We ran DFT-LDA on Pd8Ge (space group No. 139) and found that its energy of formation is -0.19 eV/atom.
When Nb3Se2Te4 (space group No. 187) is calculated with DFT-LDA (remark: doubtful: it includes the strain energy of another functional's geometry), the energy of formation is -0.56 eV/atom.